Computed values

## YNi₂B₂C [I4/mmm], at 10 gigapascals
PBE results
theoretical band gap: 0.00 eV
experimental value: YNi2B2C (I4/mmm) at ambient pressure: band gap 0 eV (a metal, no gap)

## W₃GeSi₅ [Cm], under biaxial strain of +3.6% in the (001) plane, other dimensions fixed
PBEsol results
theoretical band gap: 0.00 eV

## Ga₂Al₄As₃Sb₃ [Cm], -0.75% equibiaxial strain in (100)
PBE+D3(BJ) results
theoretical band gap: 0.40 eV

## ZrTaVSi6 [P2], -0.75% uniaxial strain along [010]
PBE results
theoretical band gap: 0.00 eV

## CaScGa8 [C2/m]
optB88-vdW results
theoretical band gap: 0.00 eV

## Mg₂SnGeO₆ [R3]
B3LYP results
theoretical band gap: 4.25 eV

## K₂WAgBr₆ [Fm3̄m]
SCAN results
theoretical band gap: 0.00 eV

## ZrHfO4 [Cmmm]
HSE06@PBE results
theoretical band gap: 5.64 eV